formula, system, method, remark, "IR int. loss (normalized per cell, height-matched single line) [km/mol]"
H-terminated Si(110), "loss peak (mostly the Si-H stretch of SiH bonded to Ge and two Si) in the infrared difference spectrum (after less before, reacting groups only, field normal to the surface, 20 cm-1 line width) of the step H* + H* → H2(g) (at two bonded surface atoms (Ge-H and Ge-H)), 1.3 nm² surface cell", r2SCAN+rVV10, "not checked against measurements; this method's intensities are noisy on Si and Ge, and weak ones by twofold or more; the product may have lower forms", 9.9
α-cristobalite SiO₂(101) slab bearing 4.9 single silanols (≡Si-OH) per square nanometer of surface, "loss peak (mostly the O-H stretch of weakly hydrogen-bonded OH bonded to Si; the lower in wavenumber of 2 such) in the infrared difference spectrum (after less before, reacting groups only, field normal to the surface, 20 cm-1 line width) of the step Hf-O-H* + HfCl4 → Hf-O-HfCl3* + HCl (earlier: HfCl4 binds at O-H and loses Cl as HCl, then H2O replaces the grafted group's Cl with OH, releasing HCl (three times)), 1.6 nm² surface cell", r2SCAN+rVV10, not checked against measurements; the product may have lower forms, 7.9